1. CrVP2 [Imm2], (010) surface, 6.3 Å film: DFT (LDA) (remark: doubtful) surface energy 3.12 J/m²
2. InGaO3 [R-3], (0001) surface, 9.4 Å film: DFT-PBEsol surface energy 1.17 J/m²
3. NiPdSi₂ [Pmn2₁], (010) surface plane, 21.5 Å film: DFT-r2SCAN surface energy 1.80 J/m²
4. hcp rhodium metal, (10-11) surface plane, 8.2 Å film: MEAM (force field) surface energy 2.75 J/m²